## Ga12PdLu4 [Im-3m], at the r2SCAN equilibrium geometry
DFT-PBEsol results
average Fermi velocity: 7.11 ×10⁵ m/s

## (111) surface of silicon with every outermost atom terminated by a single hydrogen atom, etch step (*Si)GeH2(OH) → *SiH + GeH(OH)(g) (GeH(OH) leaving), 1.15 nm² slab model
transition-state theory on HSE06-D3(BJ)//r2SCAN+rVV10 with a CCSD(T) cluster correction results
remark: r2SCAN+rVV10 missed its lab check on barriers
log10 of the barrier-crossing rate constant in s⁻¹ at 25 °C: -13.8
log10 of the barrier-crossing rate constant in s⁻¹ at 250 °C: -2.3
log10 of the barrier-crossing rate constant in s⁻¹ at 600 °C: 3.8

## bare (-111)-oriented monoclinic HfO2 surface, ordered monolayer of the amine C6H7N (R-NH2 → RNH2*, R = phenyl), 2.29 × 10¹⁴ molecules/cm², 1 per cell
rev-vdW-DF2 results
remark: not checked against measurements
monolayer formation energy per molecule from the uncoated substrate and the vapor (negative values favorable): -1.63 eV
area-normalized reaction energy with respect to the uncoated substrate and the vapor (negative values favorable): -3.7 eV/nm²

## gas-phase DEA channel NH2OH + e⁻ → NH2 + OH⁻, parent molecule: hydroxylamine
PBE0-D3(BJ)//ωB97X-D3(BJ) results
remark: not checked against measurements
thermodynamic threshold energy at 0 K: 1.02 eV

## aqueous reaction Zn(OH)(H2O)2-OZn(OH)(H2O)2 + H2SO4 (Zn-O scission, cluster model of In, Ga, Zn or Sn oxide, e.g. IGZO, ITO), reactants plus 3 explicit H2O, preformed etchant complex conc. 1 M, incoming group attaches to the metal first
ωB97M-V/SMD//B3LYP-D4 results
remark: this method missed its lab check; includes the metal's uptake of water; the metal may hold too few waters; forms with a further bridge, which can be much lower, were left out
reactant complex (RC) electronic energy relative to infinitely separated reactants: -196.8 kJ/mol
electronic energy of the Zn–O bond-forming first transition state with respect to the separated reactants: -192.8 kJ/mol
electronic energy of the pre-cleavage intermediate bearing a new non-water ligand on the metal, referenced to the free reactants: -210.2 kJ/mol
E_elec(TS2, Zn–O breaking and H transfer) − E_elec(separated reactants): -167.3 kJ/mol
electronic energy of the post-reaction complex with respect to the separated reactants: -177.0 kJ/mol

## α-quartz SiO2 [P3221], F on O's site next to P on Si's site, in its lowest form at each charge
DFT-r2SCAN results
remark: not checked against measurements
algebraically smallest eigenvalue of P_ij, the elastic dipole tensor, in the 0 charge state (positive if the crystal expands): 0.3 eV
P_2 (q = 0), elastic dipole tensor eigenvalue with P_1 ≤ P_2 ≤ P_3 (positive for expansion): 4.3 eV
elastic dipole tensor, max. principal value (q = 0, > 0 for expansion): 8.7 eV

## Si0.5Ge0.5(001)-2×1 with co-adsorbed H on surrounding sites, reaction Ge2H6(g) → GeH3* + GeH3* (dissociative adsorption) at the two atoms of one dimer (bare Si and bare Si), lateral cell area of 2.46 nm²
rev-vdW-DF2//r2SCAN+rVV10 results
remark: not checked against measurements; one random arrangement of the alloy
E_ads before reaction (negative = bound): -0.50 eV
E_rxn (product vs. separated reactants): -2.38 eV

## non-crystalline In-Zn oxide of metal composition In:Zn = 2:1, O atom (bonded to 4 In; 2.60 Å from the defect) at an O vacancy holding one H (charge +1; as H on metal; the missing O was bonded to 3 In and 1 Zn; nearest metals Zn at 2.2 Å, In at 2.2 Å, In at 2.3 Å, In at 2.3 Å and Zn at 3.4 Å)
DFT-r2SCAN results
remark: not checked against measurements; a learned potential made the glass; without the cell's charged background, about 0.2 eV higher per unit of positive charge; with the core hole its sign may differ
initial-state ΔBE(O 1s) vs. the O mean in the defect-free film: -0.08 eV
initial-state ΔBE(O 1s) vs. the same atom without the defect: -0.23 eV

## rutile phase of TiO2, (001) film clamped to the lattice of WO2, space group I-4, the ideal rutile cell's axes a ≤ b, single domain at 0 K and fixed strain
r2SCAN+rVV10 with PBEsol's Born charges and ε∞ results
remark: this method missed its lab check; undoped rutile TiO2 comes out much too soft
out-of-plane differential permittivity averaged over fields from −1 to +1 MV/cm: 73.4
out-of-plane induced polarization at 1 MV/cm: 6.41 μC/cm2
out-of-plane energy storage density at 1 MV/cm: 3.19 J/cm³

## (0001)-oriented β-Si3N4 with surface concentrations of 6.0 × 10¹⁴ NH2/cm² and 6.0 × 10¹⁴ NH/cm², C atom (in C10H24N3W; bonded to 3 H and C; one of 6 alike) of the adsorbed product of the step N-H* + W(NtBu)2(NMe2)2 → N-W(NtBu)2(NMe2)* + HNMe2, adsorbate coverage of 0.67 per nm²
PBEsol ΔSCF on r2SCAN+rVV10 geometries results
remark: its lab check passed, but had no case like this; the product may have lower forms
binding energy E_b of the carbon 1s level with respect to the vacuum level of the surface without adsorbates (calibrated to one measured line): 289.04 eV

## a-Ta2O5 with a surface OH coverage of 4.7 per nm², reaction O-H* + MoO2Cl2 → O-MoO2Cl* + HCl at a full inhibitor layer of butylphosphonic acid (bound by BuPO3H2 + OH* → PC4H10O3* + H2O; 4.7 per nm²), less one molecule per cell,, 10 Pa gas pressure, 1.27 nm² cell
transition-state theory on rev-vdW-DF2//r2SCAN+rVV10 results
remark: not checked against measurements; one patch of a glass that a learned potential made; the reference layer relaxed to a lower form; the slab has a lower form; with estimated vibrations
log10 of net reaction events per site per second at 250 °C, disregarding competing reactions: -9.7
log10 of net reaction events per site per second at 400 °C, disregarding competing reactions: -7.8
log10 of net reaction events per site per second at 550 °C, disregarding competing reactions: -6.4

## Si30B8O72 model of borosilicate glass with four B for every 15 Si, reaction B-O + H2O → B-OH + H-O of one molecule with one B-O bond, one scissile bond (1.36 Å, chosen for a low TS), attacked B center bound to 3 O, leaving-group O to 1 B and 1 Si at 141° to the scissile bond
transition-state theory on r2SCAN+rVV10 results
remark: not checked against measurements; the glass is a bond-switching model; may be several orders of magnitude too high; no tunnelling or back reaction
lg k at 25 °C (rate constant k in s⁻¹, reactant molecule already beside the bond): 0.0
log10(r/s⁻¹) for the per-bond rate r at 25 °C and an equilibrium gas pressure of 1 bar: -0.2

## C-type Y2O3, silver interstitial (Ag_i)
DFT-r2SCAN results
remark: the guest may have taken a host atom's site
silver Bader net charge at a total defect charge of -1: -0.56 e

## the gas-phase dissociative ionization e⁻ + S(NH2)2 → H2NS + NH2⁺ + 2 e⁻
ωB97M-V//ωB97X-D3(BJ) results
remark: not checked against measurements
thermodynamic threshold energy at 0 K: 13.66 eV

## non-crystalline Zr2Al2O7, reaction Zr-O + H2O → Zr-OH + H-O of one molecule with one Zr-O bond, lowest obtained in a survey of bonds of the same type
r2SCAN+rVV10 results
remark: this method missed its lab check on reaction energies; a learned potential made the glass; the search is unsure in glasses with a metal
overall reaction energy from the free gas molecule and guest-free glass to the product (negative if downhill): -1.00 eV

## V_O defect in the interface region of a-SiO2 on a-InGaZnO4, 6.3 Å into the amorphous InGaZnO4 from interface 2, total charge 0, reaction: the O vacancy + H2 → 2 H on its cations
RPBE results
remark: one path at one site in one model; the products have a lower arrangement; not checked against measurements
barrier height for the reverse reaction: 0.44 eV

## pristine rhodium (111) substrate, O atom (bonded to O, and to Rh of the surface; one of 2 alike) of intact adsorbed O3, adsorbate coverage of 1.01 per nm²
RPBE ΔSCF on r2SCAN+rVV10 geometries results
remark: not checked against measurements; at best metastable, as a reacted form is lower
ΔE_B(O 1s) vs. O bonded to O in O3(g), Φ of the adsorbate-free surface added: -6.14 eV

## dangling bond on an N atom bonded to three Ga, near the SiO2–GaN(1-100) interface, 0.8 Å into the GaN from interface 1, total charge 0, reaction: N• + H2 → N-H + H
LC-ωPBE results
remark: one path at one site in one model; the products have a lower arrangement; not checked against measurements
barrier height for the reverse reaction: 0.71 eV
reaction energy (negative = exothermic): -0.56 eV

## BN [F-43m], sessile Lomer edge dislocation, 1/2⟨110⟩(001) slip system, line along ⟨110⟩, most stable core structure found, dipole array with a core–core distance of 11 Å
DFT-r2SCAN results
remark: not checked against measurements; the crystal between the cell's cores is strongly sheared
minimum B-N bond length at the B core: 1.46 angstrom
length of the most extended boron–nitrogen bond at the boron core: 1.72 angstrom
B-B bond length at the B core: 1.72 angstrom

## CH3C(CH)NC(CH3)(O)NC(CH2)CH2* → CH3C(CH)NC(CH3)NC(CH2)CH2* + O* on Cu(111)
rev-vdW-DF2 results
carbon-oxygen distance in the activated complex (bond being broken): 1.77 angstrom
magnitude of the TS imaginary frequency with the slab atoms held fixed: 431 cm-1
net Bader charge of the adsorbate at the transition state: -1.80 e
E_ZPE(TS) − E_ZPE(IS): -0.02 eV

## C [Fd-3m], oxygen-vacancy complex (V_C–O_C), charge -1, spin 3/2, about Cs symmetry, nucleus: C with 3 C at 1.48 Å, with the most spin
DFT-HSE06 results
remark: the ground state is unsure
¹³C Fermi contact term a: 61.4 MHz
anisotropic ¹³C HFC A_aniso (A∥ = A_iso + 2A_aniso): 25.7 MHz
∫(ρ↑ − ρ↓) dV over the atom's Voronoi cell: 0.655 electrons
atomic s spin population ρ_s (PAW sphere): 0.039 electrons
PAW-sphere p spin population of the atom: 0.421 electrons

## amorphous In-Ga-Zn oxide (In:Ga:Zn = 4:1:1), O atom (bonded to 3 In and 1 Zn; 2.88 Å from the defect) at an O vacancy holding two H (charge 0; as two H on metals; the missing O was bonded to 3 In and 1 Zn; nearest metals In at 2.1 Å, In at 2.1 Å, In at 2.1 Å, In at 3.3 Å and In at 3.8 Å)
HSE06 on r2SCAN geometries results
remark: such values missed their lab check; a learned potential made the glass; includes a lasting rearrangement of the glass
C_Q(¹⁷O): 5.09 MHz

## In vacancy with added H near the amorphous HfO2/amorphous In3GaZn2O8 interface, 3.2 Å into the a-In3GaZn2O8 from interface 1
DFT-HSE06 results
remark: one site in one model; includes a wider rearrangement of the stack; a broken-symmetry spin state; not checked against measurements
E_bind of H (isolated-atom reference, positive = stable against loss of the atom), same charge +2 with and without the atom: 4.90 eV
binding energy of H relative to a free H atom (positive if bound), Fermi level at the VBM of amorphous In3GaZn2O8: 4.90 eV

## reaction WH6(g) + e⁻ → WH5⁺(g, rearranged) + H⁻(g) + e⁻
ωB97M-V//ωB97X-D3(BJ) results
remark: not checked against measurements
thermodynamic threshold energy at 0 K: 10.44 eV

## an adlayer of atomic O on Ru(10-15), 1.35 nm² cell
rev-vdW-DF2 results
remark: the surface itself rearranges; lies above a mixture of thinner and denser layers in rev-vdW-DF2
integral formation energy per adsorbate at 20.7 nm⁻², referred to gaseous O2: -1.79 eV

## the gas-phase reaction Ir(acac)(chd) + H2 → IrH(chd) + Hacac, acac: acetylacetonato, chd: 1,3-cyclohexadiene
ωB97M-V results
imaginary frequency of the transition state (absolute value): 1220 cm-1
transition-state H-H bond length (bond being broken): 1.120 angstrom
internuclear distance of the partially broken Ir-O bond in the activated complex: 2.452 angstrom
transition-state O-H bond length (bond being formed): 1.212 angstrom
transition-state Ir-H bond length (bond being formed): 1.716 angstrom

## interstitial Co inside the layer in free-standing monolayer 2H-MoTe2
dielectric-dependent range-separated hybrid r2SCAN results
remark: a charge is only barely stable
favored charge state with the Fermi energy at the gap centre: 0.00 e
q_max (stable charge states): 1 e
most negative thermodynamically stable charge: -1 e

## layered hexagonal Al0.67Sc0.33N alloyed with B (16.7% of the cation sublattice), flat layers imposed, in-plane cell vectors of the wurtzite phase's (0001) plane scaled by -3% biaxial strain, one special quasi-random Al24Sc16B8N48 cell
DFT-r2SCAN results
remark: the same calculation in HSE06 missed its lab check
calculated E_gap (counting any defect levels): 2.8 eV

## amorphous In-Ga-Zn-O (In:Ga:Zn = 1:4:1), In atom (neighbours O at 2.06, 2.11, 2.14, 2.20 and 2.24 Å; nearest metal Zn at 2.94 Å; 4.86 Å from the defect) at an O vacancy (charge +1; the missing O was bonded to 1 In and 2 Ga; nearest metals Ga at 1.5 Å, Ga at 1.8 Å, In at 2.2 Å, Ga at 3.4 Å and In at 3.4 Å)
HSE06 on r2SCAN geometries results
remark: not checked against measurements; a learned potential made the glass; this method's Ga and In couplings were 30 to 70% too small in two measured radicals; the isotropic part lacks core polarization; this form is never the stable one in HSE06
¹¹⁵In isotropic hyperfine coupling constant: 39.8 MHz
¹¹⁵In hyperfine interaction along the principal axis of weakest coupling: 37.5 MHz
intermediate-magnitude principal value of the ¹¹⁵In hyperfine tensor: 37.9 MHz
largest-magnitude eigenvalue of the In-115 hyperfine matrix: 43.9 MHz

## the gas-phase dissociative electron attachment e⁻ + SnMe(CF3) → SnMe + CF3⁻
B2GP-PLYP-D3(BJ)//ωB97X-D3(BJ) results
remark: not checked against measurements
thermodynamic threshold energy at 0 K: 0.78 eV

## free-standing (110) film of 10 cation layers cut from zinc blende (F-43m) AlN, 5 H2O adsorbed per side per 54 Å², (2×2) surface unit cell, indices of the 4.4 × 4.4 × 4.4 Å bulk cell
LDA on r2SCAN+rVV10 geometries results
remark: not checked against measurements; sensitive to the arrangement of H
unsigned vacuum potential jump ΔV_vac between opposite faces: 0.00 eV

## O vacancy decorated with 2 H atoms near the amorphous HfO2/amorphous InGaZnO4 interface, 5.7 Å into the a-HfO2 from interface 1
DFT-r2SCAN results
remark: one site in one model; a lower structure may be missing; not checked against measurements
−ΔE for the capture of 2 free H atoms, with q = +2 before and after capture: 4.65 eV